crystal & system & method & density of states within about 0.2 eV of the Fermi energy [states/eV per atom] \\
\hline
Re2S2SeTe & sheet & LDA & 0.315 \\